Calculated properties

Q: What does PET-OMat-S (machine-learned potential) give for Ba2MgCl6 (P-62m)?
A: The formation energy is -2.35 eV/atom.

Q: What does r2SCAN give for Ba4Y3LuO10 (Cm) (-1% biaxial strain in the (010) plane)?
A: The unit cell dimension a is 8.842 angstrom, the unit-cell parameter b is 16.77 angstrom, the lattice parameter c is 6.156 angstrom, the density is 5.831 g cm⁻³, the average nearest-neighbor distance ⟨d_NN⟩ is 2.261 angstrom and the shortest Ba–neighbor distance in the first coordination shell is 2.642 angstrom.

Task: estimate the r2SCAN+rVV10 result for ZrNiCuZn (F-43m) (on the lattice of TiNiCuZn).
Answer: calculated band gap E_g 0.00 eV

Task: estimate the PBEsol result for Cd2Fe (Cmcm, #63) (remark: without LO-TO splitting).
Answer: highest Γ-point phonon frequency 215 cm-1

Task: estimate the PET-MAD-S 1.6 (machine-learned potential) result for OP2Zr2 (C2/m, #12).
Answer: lowest zone-centre optic mode frequency (negative when imaginary) 93.05 cm-1

Q: What does LDA give for PS2Y3 (Immm, #71)?
A: The formation energy is -2.19 eV/atom.

Task: estimate the PBEsol result for Cu2HgSSnTe3 (Cm, #8) (at p = 1.5 GPa) (remark: without LO-TO splitting).
Answer: highest Γ-point phonon frequency 300 cm-1

Q: What does PBEsol give for AlAs5Ga2In2 (I-4m2, #119)?
A: The formation energy is -0.27 eV/atom.

Q: What does PET-OMAD-S (machine-learned potential) give for hexagonal-diamond Ge (lonsdaleite-type starting structure)?
A: The κ_l,avg (300 K) is 31.24 W/m-K, the κ_L (⊥ c, 300 K) is 31.69 W/m-K, the c-axis κ_lat at 300 K is 30.34 W/m-K and the average lattice thermal conductivity of the isotopically pure crystal at 300 K is 34.43 W/m-K.
As measured, Ge (Fd-3m) has a thermal conductivity of 59 W/(m K) (300 K). As measured, Ge (cubic, Fd-3m) has a thermal conductivity of 0.586 W/(cm K) (300 K).

Q: What does PBEsol+DMFT give for MgRuSc2 (P4/mmm, #123) (lattice fixed to that of MgSc2Zr)?
A: The largest screened d-shell local moment in the paramagnetic phase is 0.000 Bohr magnetons, the largest unscreened (instantaneous) d-shell local moment is 1.448 Bohr magnetons and the quasi-particle mass in units of the bare band mass is 1.018.

Task: estimate the PET-MAD-S 1.6 (machine-learned potential) result for Sn6S3TeSe2 (Cm).
Answer: Voigt–Reuss–Hill shear modulus 15.51 GPa, Hill-averaged Young's modulus 39.35 GPa, frequency of the highest optical mode at Γ in the computed cell 185.9 cm-1, ΔE_mix vs. Cm Sn2STe and Cm Sn2SSe 4.749 meV atom⁻¹, Poisson's ratio from the Hill-averaged bulk and shear moduli 0.269 and speed of sound (longitudinal, polycrystalline) 2.998 km s⁻¹

Task: estimate the HISS result for Ga3SSe5Tl3 (Cm, #8).
Answer: calculated E_g^dir 0.992 eV

Task: estimate the HSE06 result for Br2Cl2Cu2Hg (C2, #5).
Answer: cell volume per atom 27.1 Å3/atom

Task: estimate the PBEsol result for Se2TeZn3 (P3m1, #156).
Answer: θ_D^el 254.4 K

Q: What does rVV10 give for CaI6Mg2 (C2/m, #12)?
A: The cell volume per atom is 36.7 Å3/atom.

Q: What does HSE06 give for InO8ScW2 (P-3m1, #164)?
A: The calculated band gap E_g is 4.37 eV.

Task: estimate the PBEsol result for Ag3FO4S (P-43m, #215) (at p = 16 GPa).
Answer: calculated band gap E_g 0.50 eV

Q: What does LDA give for Heusler Fe2SnTi?
A: The DOS within ~0.2 eV of E_F is 0.255 states/eV per atom and the average Fermi velocity is 1.670 10⁵ m/s.

Task: estimate the GFN1-xTB (tight binding) result for AlGaInP3 (Cm, #8).
Answer: bulk modulus B_0 72 GPa

Q: What does HSE12s give for SrTi2Pt2 (I4/mmm) (on the lattice of SrZr2Pt2)?
A: The calculated band gap E_g is 0.00 eV.

Q: What does r2SCAN give for Hf2NiIr (Fm-3m) (remark: doubtful)?
A: The average Fermi velocity is 4.597 10⁵ m/s.

Q: What does LDA give for As4B4InN (R3m, #160)?
A: The formation energy is -0.10 eV/atom.

Task: estimate the PBEsol result for Ga4GeSb2Se (I-42m, #121).
Answer: calculated band gap E_g 0.00 eV

Q: What does HSE06 give for Al2B3N5 (R3m, #160)?
A: The calculated E_g^dir is 5.153 eV.

Task: estimate the MACE-MPA-0 (machine-learned potential) result for La2PtRh3 (R-3m, #166).
Answer: lowest zone-centre optic mode frequency (negative when imaginary) 68.80 cm-1

Q: What does r2SCAN+D3(BJ) give for PoTeSe4 (C2)?
A: The formation energy is -0.03 eV/atom.

Q: What does LDA give for CuZn3Te4 (P-43m)?
A: The DOS within ~0.2 eV of E_F is 0.462 states/eV per atom.

Task: estimate the PBEsol+DMFT result for Mn2Sb2Sr (P-3m1, #164) (biaxially strained by +2% in the (0001) plane, cell otherwise fixed) (remark: not the ground state).
Answer: largest screened d-shell local moment in the paramagnetic phase 3.801 Bohr magnetons and largest unscreened (instantaneous) d-shell local moment 3.904 Bohr magnetons

Q: What does PBEsol give for Ti3Ta6Mo2W (Immm)?
A: The speed of sound (longitudinal, polycrystalline) is 4.684 km s⁻¹, the S-wave velocity of the polycrystalline material is 2.351 km s⁻¹ and the θ_D^el is 306.9 K.

Q: What does LDA give for Se6Sn2Ti (P-31m, #162) (lattice fixed to that of TiSn2S6) (remark: without LO-TO splitting)?
A: The highest Γ-point phonon frequency is 299 cm-1.

Task: estimate the r2SCAN result for Cd3MgSe4 (P-43m, #215).
Answer: density 4.990 g cm⁻³, average nearest-neighbor distance ⟨d_NN⟩ 2.607 angstrom, unit cell dimension a 6.086 angstrom and average distance between Se and its 4 nearest neighbours 2.636 angstrom

Q: What does r2SCAN+rVV10 give for PbTe2 (I4/mcm) (+6.75% shear strain between [110] and [001])?
A: The DOS within ~0.2 eV of E_F is 0.065 states/eV per atom.